Q: What does transition-state theory on r2SCAN+rVV10 give for the ligand transfer F* + SiCl2(CH3)2 → Cl* + SiFCl(CH3)2, which hands Cl to a top Zn atom (originally bonded to 4 F and 1 O) on fluorinated wurtzite ZnO(10-10), with 11.9 F per nm² (1.34 nm² cell) (remark: this method missed its lab check on barriers; a higher saddle may lie on the way; the surface is metastable, as it has a lower form)?
A: The common logarithm of the reaction frequency per free site in s⁻¹ at 150 °C, gas supplied at 1 Torr is 0.3, the common logarithm of the reaction frequency per free site in s⁻¹ at 250 °C, gas supplied at 1 Torr is 0.3, the common logarithm of the reaction frequency per free site in s⁻¹ at 350 °C, gas supplied at 1 Torr is 0.4, the lg(k/s⁻¹) at 150 °C, reactant already adsorbed is 4.7, the lg(k/s⁻¹) at 250 °C, reactant already adsorbed is 6.1 and the lg(k/s⁻¹) at 350 °C, reactant already adsorbed is 7.0.

Q: What does transition-state theory on HSE06-D3(BJ)//r2SCAN+rVV10 with a ωB97M-V cluster correction give for the reaction SiH4(g) + Cl* → H* + SiH3Cl(g) (exchange with a surface group; the two bonds swap partners) at a surface Si atom on chlorine-covered silicon (111) surface (slab model with a 1.15 nm² lateral cell) (remark: not checked against measurements)?
A: The log10 of the number of barrier crossings per second per free site from the gas at 1 Torr, 400 °C is -13.7, the log10 of the number of barrier crossings per second per free site from the gas at 1 Torr, 600 °C is -10.0, the log10 of the number of barrier crossings per second per free site from the gas at 1 Torr, 800 °C is -7.6 and the log10 of the number of barrier crossings per second per free site from the gas at 1 Torr, 1000 °C is -5.9.

Task: estimate the transition-state theory on rev-vdW-DF2//r2SCAN+rVV10 result for the etch step (*Ge)(*GeF)(*Si)SiF + HF(g) → (*GeF)(*Si)SiF2 + *GeH (HF breaking the Si-Ge back bond) on Si₀.₅Ge₀.₅(100)-2×1 with one F saturating the dangling bond of each dimer atom (Si site with initial bond lengths Si–F 1.59 Å, Si–Si 2.35 Å, Si–Ge 2.39 and 2.47 Å, cleavage of the 2.39 Å bond, 1.22 nm² surface cell) (remark: r2SCAN+rVV10 missed its lab check on barriers; one random arrangement of the alloy).
Answer: decadic logarithm of the barrier-crossing frequency per vacant site in s⁻¹ from the gas at 1 Torr and 25 °C -12.9, decadic logarithm of the barrier-crossing frequency per vacant site in s⁻¹ from the gas at 1 Torr and 250 °C -6.1, decadic logarithm of the barrier-crossing frequency per vacant site in s⁻¹ from the gas at 1 Torr and 600 °C -2.3, log10 of the rate constant in s⁻¹ for passage from the adsorbed state through the TS at 25 °C -10.9, log10 of the rate constant in s⁻¹ for passage from the adsorbed state through the TS at 250 °C -0.9 and log10 of the rate constant in s⁻¹ for passage from the adsorbed state through the TS at 600 °C 4.5

Task: estimate the transition-state theory on r2SCAN+rVV10 result for the ligand transfer O* + TiF4 → O-TiF3* + F*, which hands F to a top Si atom (originally bonded to 4 O) on a-SiO₂ carrying 1.4 free OH nm⁻² (periodic surface cell, 1.45 nm² in area) (remark: not checked against measurements; a higher saddle may lie on the way; one patch of a glass that a learned potential made; the barrier may be largely the molecule's release from another site; the site is in a strained three-membered ring; the surface is metastable, as it has a lower form).
Answer: common logarithm of the reaction frequency per free site in s⁻¹ at 150 °C, gas supplied at 1 Torr 3.6, common logarithm of the reaction frequency per free site in s⁻¹ at 250 °C, gas supplied at 1 Torr 3.0, common logarithm of the reaction frequency per free site in s⁻¹ at 350 °C, gas supplied at 1 Torr 2.6, lg(k/s⁻¹) at 150 °C, reactant already adsorbed 3.9, lg(k/s⁻¹) at 250 °C, reactant already adsorbed 5.4 and lg(k/s⁻¹) at 350 °C, reactant already adsorbed 6.4

Task: estimate the transition-state theory on r2SCAN+rVV10 result for the etch step (*N)2(*NH)SiF + HF(g) → (*N)2SiF2···*NH2 (HF adding across the Si-N back bond (to *NH); biaxially strained by -4%) on β-Si3N4(0001) with 6.0 NH2 and 6.0 NH per nm² (1.38 nm² cell) (remark: this method missed its lab check on barriers; a lower path may exist).
Answer: decadic logarithm of the barrier-crossing frequency per vacant site in s⁻¹ from the gas at 1 Torr and 25 °C -12.7, decadic logarithm of the barrier-crossing frequency per vacant site in s⁻¹ from the gas at 1 Torr and 250 °C -6.3, decadic logarithm of the barrier-crossing frequency per vacant site in s⁻¹ from the gas at 1 Torr and 600 °C -2.8, log10 of the rate constant in s⁻¹ for passage from the adsorbed state through the TS at 25 °C -11.1, log10 of the rate constant in s⁻¹ for passage from the adsorbed state through the TS at 250 °C -1.3 and log10 of the rate constant in s⁻¹ for passage from the adsorbed state through the TS at 600 °C 3.9